Compound; Symmetry; System; Method; Remark; Result
AsBePSi; Cc; (001) surface plane, top layer a half layer of BeSi, then AsP; r²SCAN; -; "mean surface energy γ 1.45 J/m²; E_CBM − E_SS (lowest unoccupied surface state) 0.74 eV; mean surface stress (f_xx + f_yy)/2 (tension positive) 1.6 N/m"
InSe3; P1; I on Se's site, site 1a at 0.56 0.9 0.86, in the growth that favours it most; r2SCAN+rVV10 with HSE06 band edges; -; "E_f(q = +1, E_F = E_VBM) 1.03 eV; E_f(q = 0, E_F = E_VBM) 2.12 eV; E_f(q = -1, E_F = E_VBM) 2.84 eV"
Hg4S3Se; Pmn21; (010) surface plane, top layer Hg2SeS, then Hg2S2; r2SCAN+rVV10; -; "outward relaxation of surface Hg atoms relative to the slab center -0.64 Å; outward relaxation of surface S atoms relative to the slab center 0.20 Å; outward relaxation of surface Se atoms relative to the slab center 0.32 Å"
wurtzite GaN; P63mc; As on N's site next to C on N's site; r²SCAN; -; "(2+/3+) defect level above the top of the valence band -0.61 eV; (+/2+) defect level above the top of the valence band -0.35 eV; (0/+) defect level above the top of the valence band 0.38 eV; (−/0) defect level above the top of the valence band 1.01 eV"
Ge5SeTe4; C2/m; (101) surface plane, top layer Ge5SeTe4, then Ge5SeTe4; r2SCAN+rVV10; -; "outward relaxation of surface Ge atoms relative to the slab center -0.13 Å; outward relaxation of surface Te atoms relative to the slab center 0.12 Å; outward relaxation of surface Se atoms relative to the slab center -0.12 Å"
LaGaOSe2; Pca21; (100) surface, ending in half a plane of La2Se2 over Se, from the bulk band edges; r²SCAN; -; E_vac − E_VBM 4.91 eV
Hg2Te3Zn; Cc; hydrogen interstitial defect (H_i); DD-RSH-CAM; -; "(0/+) defect level above the top of the valence band 0.89 eV; (0/+) defect level below the bottom of the conduction band 0.00 eV"
CaO6SrTi2; Pmc21; (210) surface plane, top layer O, then O, O and SrCaTi2; r²SCAN; -; calculated forbidden gap width at the crystal surface 2.76 eV
In8Mg; I4/mmm; (301) surface plane, top layer In8Mg, then In8Mg; r²SCAN; -; "outward relaxation of surface In atoms relative to the slab center -0.10 Å; outward relaxation of surface Mg atoms relative to the slab center -0.28 Å"
GePTe; Pnna; -; HSE; -; calculated single-layer band gap 2.03 eV
BaGe4Rh2S6; Pbca; (100) surface plane, top layer S, then Ge; r²SCAN; -; γ_surf 0.76 J/m²
Nb3Si; I-4; dilute P solute; r²SCAN; it replaces Si; "E_sol at the solubility limit -0.13 eV; misfit volume ΔV -2.0 Å³ per solute atom"